Computed values

## hydroxylated (-111) face of monoclinic-phase HfO2 bearing 2.3 terminal and 2.3 bridging OH groups per square nanometer, surface Hf atom (bonded to 6 O, and to I of the adsorbate; 1.8 Å below the adsorbate-free surface's top heavy atom; one of 2 alike) beside reacted SiI4 (split into I3Si (on Hf and O) and I (on Hf)), surface concentration Γ = 0.76 nm⁻²
HSE06 ΔSCF on r2SCAN+rVV10 geometries results
remark: its lab check passed, but had no case like this; other products may be lower; less sure for a transition metal in a compound
Hf 4f7/2 BE shift from the substrate signal: -0.01 eV

## non-crystalline InGaZnO4 carrying 6.9 OH per nm² of surface, Hf atom (in C4H12HfN2; bonded to 2 N, and to 3 O of the surface) of the adsorbed product of the step O-H* + O-Hf(NMe2)3* → (O)2Hf(NMe2)2* + HNMe2 (earlier: Hf(NMe2)4 binds at O-H and loses NMe2 as HNMe2), surface concentration Γ = 0.86 nm⁻²
PBEsol ΔSCF on r2SCAN+rVV10 geometries results
remark: not checked against measurements; one small patch, and a learned potential made the glass; the surface is metastable, as it has a lower form; the product may have lower forms; less sure for a transition metal in a compound
Hf 4f7/2 CLS (reference: Hf bonded to 4 N in gas-phase TDMAHf): -0.16 eV

## clean NiSi(010) (Pnma setting, b the shortest axis), Hf atom (bonded to 4 I, and to 3 Si and 4 Ni of the surface) of intact adsorbed HfI4, surface concentration Γ = 0.89 nm⁻²
r2SCAN ΔSCF on r2SCAN+rVV10 geometries results
remark: not checked against measurements; the thin slab distorts; the surface is metastable, as it has a lower form; partly dissociated, with a bond stretched by over 18%; at best metastable, as a reacted form is lower; less sure for a transition metal in a compound
shift in Hf 4f7/2 core ionisation energy (binding energy plus adsorbate-free surface work function) relative to hafnium attached to 4 I in HfI4 gas: -3.16 eV
Hf 4f7/2 binding-energy shift excluding final-state relaxation, with the pre-adsorption surface work function added (reference: Hf bonded to 4 I in gas-phase HfI4): -0.71 eV
final-state (FS) term of the Hf 4f7/2 CLS (ref. Hf bound to 4 I in HfI4 gas, adsorbate-free surface WF added): -2.45 eV

## Ge(100)-(2×1) with one OH and one H coadsorbed on each dimer in a non-alternating arrangement along the row, Hf atom (in Cl3Hf; bonded to 3 Cl, and to 2 O of the surface) of reacted HfCl4 (split into Cl3HHfO (with OH from the slab, on O) and Cl (on Ge)), surface concentration Γ = 0.78 nm⁻²
r2SCAN ΔSCF on r2SCAN+rVV10 geometries results
remark: not checked against measurements; other products may be lower; less sure, as electrons probably drifted into a level that the hole pulls down; less sure for a transition metal in a compound
hafnium 4f7/2 core-electron binding energy shift (ΔCEBE) from Hf bonded to 4 Cl in gaseous HfCl4: -2.52 eV
final-state term of ΔBE(Hf 4f7/2) vs. gas-phase HfCl4 (reference Hf bonded to 4 Cl): -1.30 eV

## Si(100)-(2×1) with one OH and one H coadsorbed on each dimer in a non-alternating arrangement along the row, Hf atom (bonded to 4 N, and to O of the surface) of intact adsorbed Hf(NEtMe)4, surface concentration Γ = 0.42 nm⁻²
HSE06 ΔSCF on r2SCAN+rVV10 geometries results
remark: not checked against measurements; the surface is metastable, as it has a lower form; at best metastable, as a reacted form is lower; less sure for a transition metal in a compound
ΔE_B(Hf 4f7/2) relative to Hf with 4 N nearest neighbors in gas-phase Hf(NEtMe)4: -0.19 eV

## (111)-oriented bixbyite Y2O3 with a bare surface, Hf atom (in Cl3Hf; bonded to 3 Cl, and to 3 O of the surface) of reacted HfCl4 (split into Cl3Hf (on O and Y) and Cl (on Y)), surface concentration Γ = 0.52 nm⁻²
r2SCAN ΔSCF on r2SCAN+rVV10 geometries results
remark: not checked against measurements; other products may be lower; less sure for a transition metal in a compound
hafnium 4f7/2 core-electron binding energy shift (ΔCEBE) from Hf bonded to 4 Cl in gaseous HfCl4: -3.33 eV
Hf 4f7/2 initial-state shift vs. Hf bound to 4 Cl in HfCl4(g): -2.21 eV
final-state term of ΔBE(Hf 4f7/2) vs. gas-phase HfCl4 (reference Hf bonded to 4 Cl): -1.12 eV

## pristine palladium (111) substrate, Hf atom (bonded to 3 N and 5 C) of intact adsorbed HfCp(NMe2)3, surface concentration Γ = 0.95 nm⁻²
PBEsol ΔSCF on r2SCAN+rVV10 geometries results
remark: not checked against measurements; less sure for a transition metal in a compound
core-level Hf 4f7/2 binding-energy shift (relative to Hf bonded to 3 N and 5 C in gaseous HfCp(NMe2)3, after adding the adsorbate-free surface's work function): 0.97 eV

## bare TiN(100) surface, Hf atom (in C4H12HfN2; bonded to 2 N, and to N of the surface) of the adsorbed product of the step Hf(NMe2)3* → Hf(NMe2)2* + NMe2* (earlier: Hf(NMe2)4 dissociates at its bond to NMe2), surface concentration Γ = 0.86 nm⁻²
RPBE ΔSCF on r2SCAN+rVV10 geometries results
remark: not checked against measurements; the program warned about the relaxation's electronic state; the product may have lower forms; less sure for a transition metal in a compound
ΔBE(Hf 4f7/2) + Φ(adsorbate-free surface), relative to Hf coordinated to 4 N in gaseous Hf(NMe2)4: -2.64 eV